Simulation summary

We ran hybrid DFT (HSE06) on chalcopyrite ZnSiP₂ [I-42d, No. 122] (-1.6% biaxial strain in the (110) plane) and found that its out-of-plane strain normal to (110) is 0.970 %.
When Ni₅Cu [P-6m2, No. 187] is calculated with DFT-PBEsol, the density of states within about 0.2 eV of the Fermi energy is 1.681 states/eV per atom, the degree of spin polarisation around E_F is -77.83 % and the highest spin moment of any atom is 0.672 μ_B.
We ran PET-OMat-S (machine-learned potential) on Ti₄RuAu [P4/mmm, No. 123] (+2.4% uniaxial strain along [001]) and found that its V/N is 16.4 Å³/atom.
We ran PBEsol+SOC on γ-MnS [P63mc] (at 1 GPa) (remark: not the ground state) and found that its net magnetic moment μ is 2.42 μ_B/atom.